{"compound": "monoclinic ordered Sn₀.₂₅Ge₀.₇₅", "space_group": "Cm", "system": "B_Ge defect (site 10 of 12), on 1 of 36 sublattice sites", "method": "PET-OMat-S (machine-learned potential)", "substitution energy [eV]": 1.46}
{"compound": "rhombohedral perovskite LaCuO₃", "system": "Bi_Cu defect, on 1 of 8 sublattice sites", "method": "r2SCAN", "remark": "doubtful", "substitution energy [eV]": -0.05}
{"compound": "tetragonal La₄InTe₃", "space_group": "I4/mmm", "system": "Zn_In defect, on 1 of 4 sublattice sites", "method": "PET-MAD-S 1.6 (machine-learned potential)", "substitution energy [eV]": 0.64}
{"compound": "monoclinic ordered GeSe₀.₂₅Te₀.₇₅", "space_group": "Cm", "system": "P_Se defect, on 1 of 4 sublattice sites", "method": "BLYP", "remark": "doubtful: it includes the strain energy of another functional's geometry", "substitution energy [eV]": 1.52}
{"compound": "tetragonal Ta₂Ni₃", "space_group": "P4/nmm", "system": "substitutional vanadium impurity at the Ta site (10-fold site), on 1 of 16 sublattice sites", "method": "HSE06", "substitution energy [eV]": 0.69}
{"compound": "tetragonal La₂GeMoO₈", "space_group": "I-4", "system": "In_Ge defect, on 1 of 5 sublattice sites", "method": "r2SCAN", "substitution energy [eV]": 2.94}
{"compound": "bixbyite In₂O₃", "system": "Mn_In defect (site 1 of 2), on 1 of 16 sublattice sites", "method": "HSE06", "remark": "doubtful: it includes the strain energy of another functional's geometry", "substitution energy [eV]": -0.11}
{"compound": "hexagonal CaYPd₄Al₂", "space_group": "P-6m2", "system": "Ta_Y defect, on 1 of 4 sublattice sites", "method": "PBEsol", "substitution energy [eV]": 2.25}
{"compound": "orthorhombic La₅Pd₂Al", "space_group": "Fmmm", "system": "Pb_Al defect, on 1 of 4 sublattice sites", "method": "HSE06", "substitution energy [eV]": -1.03}
{"compound": "cubic PtAg₃", "space_group": "Pm-3m", "system": "Ni_Ag defect, on 1 of 24 sublattice sites", "method": "HSE06", "substitution energy [eV]": 0.02}
{"compound": "tetragonal NaBaAgSnSe₄", "space_group": "I-4", "system": "Pb_Na defect, on 1 of 4 sublattice sites", "method": "r2SCAN+SOC", "remark": "doubtful: it includes the strain energy of another functional's geometry", "substitution energy [eV]": 2.61}
{"compound": "tetragonal Ba₂GaBi₅", "space_group": "I4mm", "system": "Sb_Bi defect (12-fold site), on 1 of 20 sublattice sites", "method": "TM", "remark": "doubtful: it includes the strain energy of another functional's geometry", "substitution energy [eV]": -0.16}
{"compound": "cubic Cr₃Si", "space_group": "Pm-3n", "system": "Nb_Si defect, on 1 of 8 sublattice sites", "method": "LDA", "remark": "doubtful: it includes the strain energy of another functional's geometry", "substitution energy [eV]": 3.45}
{"compound": "monoclinic PbCdSn₂Te₄", "space_group": "P2/m", "system": "Ga_Pb defect, on 1 of 4 sublattice sites", "method": "PBEsol", "substitution energy [eV]": 0.46}
{"compound": "tetragonal TaPd", "space_group": "P4/nmm", "system": "As_Pd defect, on 1 of 16 sublattice sites", "method": "r2SCAN", "substitution energy [eV]": 0.63}
{"compound": "tetragonal BaMg₂AuAg", "space_group": "I4mm", "system": "K_Ba defect, on 1 of 5 sublattice sites", "method": "HSE06", "substitution energy [eV]": 1.23}